Computed values

Compound, Space group, Case, Method, Remark, Result
monoclinic HfO2(010) between TiN(001) electrodes with 3.7 more O per nm², -, Ti atom (bonded to 1 O at 1.96 Å and 5 N at 2.07 to 2.16 Å; 2.0 Å from the defect's centre; in the electrode's outer plane) at an O vacancy (2.0 Å into the monoclinic HfO2(010) from the electrode's outer plane) in a stack, LAK ΔSCF on r2SCAN geometries, atoms' shifts narrowly missed their lab check; one small model of the interface; includes a wider rearrangement of the stack; atoms move off their sites; the defect has rebonded away from its first site, Ti 2p BE shift vs. the same atom without the defect -0.21 eV
"first TS of the aqueous Si(OH)3-OSi(OH)3 + HCl reaction (Si-O bond breaking, cluster model of SiO2)", -, "3 further explicit waters, etchant at 1 mol/L, its parts already together, associative path; at this point: Si-Cl forms and 2 H transfers", ωB97M-V/SMD//B3LYP-D4, -, WBI(Si–O_leaving) 0.46; intrinsic atomic orbital partial charge on the central silicon atom 1.80 e; IAO-derived partial atomic charge on the O being displaced -0.89 e; WBI of the forming Si–Cl bond 0.48
the aqueous oxidation of the Si-Si bond of SiH2(OH)-Si(SiH3)3 (a cluster model of silicon) by HO2⁻, -, "3 further explicit waters, etchant at 1 mol/L, multistep oxidation", ωB97M-V/C-PCM//B3LYP-D4, this method missed its lab check, activation free energy at 25 °C (largest rise from the reactants or any earlier minimum) 30.9 kJ/mol; decadic logarithm of the Eyring–Polanyi rate per bond in s⁻¹ at 25 °C with etchant at 1 mol dm⁻³ 7.4
gas-phase dissociative ionization e⁻ + Et2O → CH3CH2OCH2 + CH3⁺ + 2 e⁻, -, parent molecule: diethyl ether, CCSD(T)//ωB97X-D3(BJ), -, thermochemical threshold E_th(0 K) 13.48 eV
"one In atom on free-standing monolayer 1H-WSe2 with two Se vacancies, one in each face and as close as they can be", -, -, HSE06+rVV10 on r2SCAN+rVV10 geometries, the same calculation in r2SCAN+rVV10 missed its lab check, "binding strength at the deepest site, measured from the isolated atom (positive if bound) 2.40 eV; energy relative to an adatom on the pristine sheet at its deepest site -1.52 eV"
the reaction Ta(CH2)(CH3)* → Ta(CH3)* + CH2* on Al-terminated Al3Ta(110), -, -, harmonic transition-state theory on r2SCAN+rVV10//rev-vdW-DF2, the same calculation in rev-vdW-DF2 missed its lab check on barriers; the saddle has no imaginary mode on a rigid slab, "200 °C forward rate constant, log10(k/s⁻¹) 0.8; 300 °C forward rate constant, log10(k/s⁻¹) 2.9; 400 °C forward rate constant, log10(k/s⁻¹) 4.4; 300 °C reverse rate constant per site at unit coverages, log10(k/s⁻¹) 11.6"
a-SiO2 with a surface OH coverage of 4.1 per nm², -, "reaction OH* + HCOOH → O2CH* + H2O, 1.45 nm² supercell, gas pressure 10 Pa", transition-state theory on r2SCAN+rVV10, not checked against measurements; one patch of a glass that a learned potential made; other bonds change too; the slab has a lower form; with estimated vibrations, E_A (Arrhenius) for volatile product desorption at 250 °C 0.48 eV; log10 of the prefactor of desorption of the gaseous product in s⁻¹ at 250 °C 15.7; log10 of the rate coefficient for desorption of the gaseous product in s⁻¹ at 250 °C 11.1
amorphous InGaZnO4 (cooled at 270 K/ps), -, "O atom (bonded to 2 In, 1 Ga and 1 Zn; 3.37 Å from the defect) at interstitial H (charge -1; as a hydroxyl; nearest metals Zn at 2.3 Å, In at 2.5 Å, In at 2.6 Å, In at 2.7 Å and In at 2.9 Å)", r2SCAN meta-GGA, "not checked against measurements; a learned potential made the glass; metals trap two of the electrons, and in HSE06 such forms are almost never as stable as charge +1; without the cell's charged background, about 0.2 eV higher per unit of positive charge; with the core hole its sign may differ", "initial-state oxygen 1s core-electron binding energy minus its mean value in the film without defects -0.22 eV; O 1s BE shift (initial state only, same atom, defective minus pristine) 0.04 eV"
*CH3C(CH3)NH → *CH3C(CH3)N + *H over Mo(111), -, -, r2SCAN+rVV10//rev-vdW-DF2, the same calculation in rev-vdW-DF2 missed its lab check, "activation barrier relative to the adsorbed reactant 1.07 eV; transition-state level on the energy profile, with the gas-phase reactant as zero -1.26 eV"
gaseous Ta(SH)5, -, name: pentakis(sulfanyl)tantalum, ωB97M-V//ωB97X-D3(BJ), not checked against measurements, ionisation energy (vertical) 9.44 eV; adiabatic ionization potential 8.45 eV; vertical electron affinity EA_v 2.28 eV; adiabatic electron affinity 2.70 eV; negative-ion vertical detachment energy 3.00 eV
Sb(OH)2⁺ + O + 2e⁻ channel in electron ionization of gaseous SbO(OH)2, -, -, ωB97M-V//ωB97X-D3(BJ), not checked against measurements, thermochemical threshold E_th(0 K) 10.65 eV
beta-silicon nitride, -, "Ta_i, charge -2, spin 1/2, about C1 symmetry, nucleus: N with 3 Si at 1.73 to 1.74 Å, 3.4 Å from the atom with the most spin", r2SCAN on HSE06 geometries, "a lower, rearranged state exists; in a test radical the isotropic part was over 25% off the all-electron value", ¹⁴N isotropic hyperfine coupling constant 3.34 MHz; nitrogen-14 anisotropic hyperfine parameter (A∥ − a)/2 0.71 MHz
Si2H6* → 2 SiH3* on Cl-precovered Rh(111) (6.0 Cl/nm²), -, supercell area of 1.01 nm², harmonic transition-state theory on RPBE//rev-vdW-DF2, "a bond is so stretched that an adsorbate may be little more than its pieces; an adsorbed state may be short-lived; the path may rise further; only an estimate, as no saddle converged; further bonds break past the saddle", "300 °C reverse rate constant per site at unit coverages, log10(k/s⁻¹) -6.4"
dissociative electron attachment to gas-phase IrO2 yielding IrO⁻ + O, -, -, r2SCAN-D4//ωB97X-D3(BJ), not checked against measurements, thermochemical threshold E_th(0 K) 3.56 eV
amorphous In2O3, -, "O atom (bonded to 3 In; 3.75 Å from the defect) at an O vacancy (charge 0; the missing O was bonded to 4 In; nearest metals In at 1.8 Å, In at 2.2 Å, In at 2.9 Å, In at 3.0 Å and In at 3.1 Å)", r2SCAN meta-GGA, such values missed their lab check; a learned potential made the glass; it may ionize in a larger cell; includes a lasting rearrangement of the glass, oxygen-17 quadrupolar coupling C_Q 4.80 MHz; quadrupole asymmetry parameter η 0.25
gallium(III) arsenide, F-43m, "vacant Ga site at the As-core 30° Shockley partial dislocation, Burgers vector 1/6⟨112⟩, line along ⟨110⟩, glide plane (111), core structure: glide set, with its core atoms paired along the line, one defect per 16.0 Å of line", r2SCAN meta-GGA, this method missed its lab check in Si, binding energy to the dislocation in charge state 0 (positive = attractive) 0.98 eV